First-principles data

pristine Mo(110), ordered monolayer of the thiol C18H38S (R-SH → RS* + ½ H2, R = octadecyl), Γ = 3.58 molecules nm⁻², 1/cell; rev-vdW-DF2 (remark: this kind of calculation missed its lab check; such tilts were far too large); tilt of the tails from the surface normal: 50 degrees
wurtzite GaN co-doped with Mg (4.17% of cation sites) and Ta (2.08% of cation sites), zero pressure, one Ga45Mg2TaN48 SQS; r2SCAN+rVV10; mean Bader charge of Ga: 1.66 e; mean Bader charge of Mg: 1.70 e; mean Bader charge of Ta: 2.52 e; mean Bader charge of N: -1.68 e
gaseous PtF4⁺, quartet, cation of: platinum tetrafluoride; ωB97X-D3(BJ); zero-point energy: 0.258 eV; lowest harmonic wavenumber: 103 cm-1; highest harmonic wavenumber: 795 cm-1
interstitially dissolved C in the subsurface region of NiSi(111) terminated by Ni and Si, axes b < a < c, 1.3 C atoms/nm², most stable site up to 2.15 Å deep; BEEF-vdW on rescaled rev-vdW-DF2 geometries (remark: the same calculation in rev-vdW-DF2 missed its lab check on pure metals; a host atom moved far off its site); absorption energy (C taken from gaseous CH4 minus 2 H2, negative if exothermic): 2.99 eV; energy relative to C on the surface: 1.06 eV
gas-phase dissociative ionization e⁻ + ZrCp(OH)2 → ZrCp(OH) + OH⁺ + 2 e⁻; PBE0-D3(BJ)//ωB97X-D3(BJ) (remark: not checked against measurements); thermochemical threshold energy at 0 K: 18.24 eV
O on S's site in free-standing monolayer 1T-SnS2; rev-vdW-DF2 (remark: a lower bound, as the guest's own compounds aren't counted; not checked against measurements); formation energy when neutral (Sn-rich, with O from O2 gas): -2.04 eV; formation energy when neutral (S-rich, with O from O2 gas): -1.48 eV
decomposition of chemisorbed or physisorbed CH3CH(CH3)NCHCHNC(CH)CH3 to surface-bound CH3CH(CH3)NCCHNC(CH)CH3 and H on Al/Co-terminated CoAl(110); RPBE//rev-vdW-DF2 (remark: the program warned about an electronic state); activation barrier from the adsorbed reactant: 0.73 eV
hexagonal Pd2Ge, after r2SCAN structural relaxation; LAK + Boltzmann transport with a constant mean free path (remark: the same calculation in r2SCAN missed its lab check; the mean Hall coefficient's sign depends on the scattering that is assumed); ordinary weak-field Hall coefficient at 295 K (negative if electron-like) (field along a): 4.80 ×10⁻¹⁰ m³/C; ordinary weak-field Hall coefficient at 295 K (negative if electron-like) (field along c): -2.91 ×10⁻¹⁰ m³/C; ordinary weak-field Hall coefficient at 295 K (negative if electron-like) (averaged over directions): 2.23 ×10⁻¹⁰ m³/C
tetragonal copper dialuminide [I4/mcm, No. 140], Li in solid solution, chemical-potential range limited by precipitation of the pure elements or by vacancies forming spontaneously, without other compounds as competing phases; PBEsol on r2SCAN geometries (remark: the same calculation in r2SCAN missed its lab check; this route is in doubt); equilibrium activation energy of diffusion by Al vacancies, from its most stable site (Cu-rich): 1.71 eV; equilibrium activation energy of diffusion by Al vacancies, from its most stable site (Al-rich): 1.98 eV
an isolated pair of neutral Br and Hg atoms, lowest electronic state found, relative to the separate atoms; scalar-relativistic Hartree-Fock (remark: not checked against measurements); interaction energy (0.8 Å apart): 626.0 eV; interaction energy (0.9 Å apart): 386.2 eV; interaction energy (1 Å apart): 240.6 eV; interaction energy (1.1 Å apart): 152.4 eV; interaction energy (1.2 Å apart): 98.26 eV; interaction energy (1.3 Å apart): 64.19 eV
gaseous OsOCl3⁻, anion of: trichlorooxoosmium; ωB97M-V//ωB97X-D3(BJ); ground-state spin multiplicity: 1
perovskite SrHfO3, (001) film at +2% biaxial strain, space group Pnma, pseudocubic axes a ≤ b, single domain at 0 K and fixed strain; r2SCAN+rVV10 with PBEsol's Born charges and ε∞ (remark: not checked against measurements); lowest principal static permittivity: 25.7; middle principal static permittivity: 31.1; highest principal static permittivity: 45.8